4H-SiC in P63mc, Ga on Si's site, 4H polytype, hexagonal (h) Si site, charge -1, no free-carrier scattering, averaged over directions by PBEsol (partly with r2SCAN force constants) + T-matrix and Boltzmann transport (remark: the same calculation in r2SCAN missed its lab check on dopants that give free carriers; the defect's scattering is probably a little low; from a small supercell, whose images affect the defect strongly) -> phononic thermal conductivity at room temperature with 1 × 10¹⁷ defects per cubic centimeter 424 W/m·K, phononic thermal conductivity at room temperature with 1 × 10¹⁸ defects per cubic centimeter 411 W/m·K, phonon contribution to the thermal conductivity at room temperature with 1 × 10¹⁹ defects per cm³ 343 W/m·K, lattice heat conductivity for 1 × 10²⁰ defects per cubic centimetre at room temperature 204 W/m·K, lattice thermal conductivity at room temperature for a defect concentration of 1 × 10²¹ cm⁻³ 90.7 W/m·K
rhombohedral GaInZnO4 in R3m, point defect Ca_In, ordered model, charge -1, no free-carrier scattering, 1e20 defects/cm³, averaged over directions by HSE06 (partly with r2SCAN force constants) + T-matrix and Boltzmann transport (remark: the same calculation in r2SCAN missed its lab check on dopants that give free carriers; the real, disordered material conducts heat much less well) -> lattice thermal conductivity at room temperature with defect scattering from the mass difference only 23.9 W/m·K
wurtzite AlN, point defect Ge_Al, charge -1, no free-carrier scattering, averaged over directions by r2SCAN + T-matrix and Boltzmann transport (remark: this method missed its lab check on dopants that give free carriers; the defect's scattering is probably a little low) -> phononic thermal conductivity at room temperature with 1 × 10¹⁷ defects per cubic centimeter 341 W/m·K, phononic thermal conductivity at room temperature with 1 × 10¹⁸ defects per cubic centimeter 323 W/m·K, phonon contribution to the thermal conductivity at room temperature with 1 × 10¹⁹ defects per cm³ 246 W/m·K, lattice heat conductivity for 1 × 10²⁰ defects per cubic centimetre at room temperature 105 W/m·K, lattice thermal conductivity at room temperature for a defect concentration of 1 × 10²¹ cm⁻³ 29.9 W/m·K
corundum (Al2O3), point defect Zn_Al, charge -1, no free-carrier scattering, 1e20 defects/cm³, averaged over directions by PBEsol (partly with r2SCAN force constants) + T-matrix and Boltzmann transport (remark: the same calculation in r2SCAN missed its lab check on dopants that give free carriers; the defect's scattering is probably a little low) -> κ_L (300 K, boundary MFP 20 nm) 11.0 W/m·K, κ_L (300 K, boundary MFP 100 nm) 17.1 W/m·K, κ_L (300 K, boundary MFP 1000 nm) 24.6 W/m·K
cubic C in Fd-3m, point defect Pt_C, charge -1, 3 unpaired electrons, no free-carrier scattering, 1e20 defects/cm³ by PBEsol (partly with r2SCAN force constants) + T-matrix and Boltzmann transport (remark: the same calculation in r2SCAN missed its lab check on dopants that give free carriers; leaves out scattering by the defect's spin or reorientation; from a small supercell, whose images affect the defect strongly) -> κ_L (300 K, boundary MFP 20 nm) 63.4 W/m·K, κ_L (300 K, boundary MFP 100 nm) 171 W/m·K, κ_L (300 K, boundary MFP 1000 nm) 317 W/m·K
beta-Ga2O3 in C2/m, point defect Er_Ga, octahedral Ga site, neutral, 1e20 defects/cm³, axes b < c < a by r2SCAN + T-matrix and Boltzmann transport (remark: this method missed its lab check) -> lattice thermal conductivity along the a axis at room temperature 10.7 W/m·K, b-axis lattice thermal conductivity κ_lat at room temperature 17.7 W/m·K, κ_ph (⊥ ab, T = 300 K) 13.5 W/m·K
zinc blende InP in F-43m, point defect B_In, neutral, 1e20 defects/cm³ by PBEsol (partly with r2SCAN force constants) + T-matrix and Boltzmann transport (remark: the same calculation in r2SCAN missed its lab check) -> κ_L (300 K, boundary MFP 20 nm) 3.30 W/m·K, κ_L (300 K, boundary MFP 100 nm) 6.78 W/m·K, κ_L (300 K, boundary MFP 1000 nm) 13.3 W/m·K
ZB GaAs, point defect C_As, charge -1, no free-carrier scattering, 1e20 defects/cm³ by r2SCAN + T-matrix and Boltzmann transport (remark: this method missed its lab check on dopants that give free carriers; the defect's scattering is probably a little low) -> κ_L (300 K, boundary MFP 20 nm) 5.56 W/m·K, κ_L (300 K, boundary MFP 100 nm) 11.4 W/m·K, κ_L (300 K, boundary MFP 1000 nm) 21.2 W/m·K